{"compound": "B4 zinc monoxide", "system": "Ir at the Zn position (Ir_Zn), charge 0, spin 3/2, about C3v symmetry, nucleus: Zn with 4 O at 1.97 Å, 3.31 Å from the atom with the most spin, mean of 3 alike", "method": "DD-PBE0 on HSE06 geometries", "zinc-67 nuclear quadrupole coupling constant (NQCC) [MHz]": 3.78, "∫(ρ↑ − ρ↓) dV over the atom's Voronoi cell [electrons]": 0.004}